Computed values

Formula & Symmetry & Case & Method & Remark & Result \\
\hline
CuSiO$_3$ & No. 51 & (001) plane strained biaxially by +1% & r2SCAN-L & not the ground state & net magnetization 0.20 μ_B/atom \\
In$_2$SiGeO$_6$ & No. 157 & - & hybrid DFT (HSE06) & - & V/N 14.1 Å³/atom \\